HSE12 predicts that VSe [Cmcm] has a calculated widest gap near the Fermi level of 3.093 eV, a calculated gap between filled and empty levels of 3.093 eV and a largest spin moment on one atom of 2.593 μB.
r2SCAN meta-GGA predicts that a substitutional vanadium impurity at the strontium site in scheelite-type SrMoO4 (1/8 substitution) (remark: doubtful) has a calculated widest gap near the Fermi level of 2.439 eV.